Simulation summary

Compound & Symmetry & Functional & Real part of the dielectric function at 633 nm & Im(ε) at 633 nm \\
\hline
rhombohedral N$_{6}$Sc$_{8}$Zr & R$\bar{3}$, No. 148 & r2SCAN & -3.2 & 12 \\
tetragonal Al$_{2}$Pd$_{2}$Sr & P4/nmm, No. 129 & r2SCAN & -11 & 11 \\
tetragonal B$_{2}$Mo$_{2}$Ta & P4/mbm, No. 127 & r2SCAN & 3.1 & 20 \\
PdAl7 & Cmcm & r2SCAN & -44 & 26 \\
NaPd5As2 & Immm & r2SCAN & -3.5 & 15 \\
monoclinic GaPtRh$_{3}$ & C2/c, No. 15 & r2SCAN & -18 & 33 \\
CaPdAgIn & F-43m & r2SCAN & -14 & 5.2 \\
BaRhSn & P4/nmm & r2SCAN & -3.5 & 12 \\
CGeNb$_{2}$ MAX phase & - & r2SCAN & 1.8 & 20 \\
tetragonal Al$_{3}$NbPd$_{12}$ & P4/mmm, No. 123 & r2SCAN & -3.3 & 37 \\
Cu9ZnAl2 & P4/mmm & r2SCAN & -12 & 2.8 \\
hexagonal Zn$_{5}$Zr & P6/mmm, No. 191 & r2SCAN & 5.4 & 24 \\
Ti5Si3B & P63/mcm & r2SCAN & 5.9 & 21 \\
CaLaCuGe & F-43m & r2SCAN & 5.0 & 14 \\
AgNi$_3$CaB & P6/mmm & r2SCAN & -1.3 & 19 \\
orthorhombic Al$_{2}$GaGe$_{2}$PtSc$_{3}$ & Amm2, No. 38 & r2SCAN & 11 & 21 \\